## trigonal strontium phosphide (Sr₃P₂) in P3̄m1, trigonal
r2SCAN meta-GGA results
net magnetic moment μ: 0.00 μB per atom

## cubic BaPdSb in P2₁3, cubic
r2SCAN meta-GGA results
ΔEf: -0.99 eV per atom

## TlIF in C2/m
rev-vdW-DF2 results
energy per unit area required to peel a layer from the bulk: 15.9 meV Å⁻²

## monoclinic Li₂MgMnO₄ in C2/m, monoclinic
r²SCAN+U results
site magnetic moment (max.): 2.64 μB
saturation magnetisation μ_0M_s: 0.00 T
energy by which FM order is favored over the best competing order: -2 meV per magnetic atom

## tetragonal chromium selenide bromide (CrSeBr) in P4₂/mmc, tetragonal
r²SCAN+rVV10 results
ΔEf: -0.93 eV per atom

## orthorhombic IrNaO₃ in Pmma, orthorhombic, spin-restricted
r2SCAN meta-GGA results
volumetric mass density: 7.28 g/cm^3
cohesive energy per atom: 4.50 eV per atom
electronic DOS g(EF): 0.46 per eV per atom

## rhombohedral P₂S₆Sn in R3, rhombohedral
HSE06 hybrid DFT results
cell volume per atom: 26.0 Å^3/atom

## CaBrCl in P4/nmm
r2SCAN meta-GGA results
optical dielectric constant: 3.44
frequency of the softest optical mode at the Brillouin-zone center: -22 cm⁻¹
highest optical phonon frequency for q → 0 including the nonanalytic term: 291 cm⁻¹

## cubic LuPd₃ in Pm3̄m, cubic
phonons alone in r²SCAN, at 300 K results
electron λ_mfp (300 K, r2SCAN): 21.4 nm

## CsSrAsS4 in Pnma
r²SCAN+rVV10 results
ΔEf: -1.24 eV per atom

## hexagonal SSeTa in P6₃mc, hexagonal
DFT-LDA results
ΔEf: -1.00 eV per atom

## tetragonal barium tungstate (BaWO₄) in I4₁/amd, tetragonal
r2SCAN meta-GGA results
net magnetic moment μ: 0.00 μB per atom